According to HSE06, a substitutional Cl impurity in Si (charge +2, spin 1/2, about C2v symmetry, nucleus: Si with 3 Si at 2.33 to 2.35 Å and 1 Cl at 2.47 Å, 4.42 Å from the atom with the most spin, mean of 2 alike) has an atomic spin population (Voronoi partitioning) of 0.070 electrons, a local s-channel spin population (PAW-sphere projection) of 0.002 electrons and a PAW-sphere p spin population of the atom of 0.025 electrons.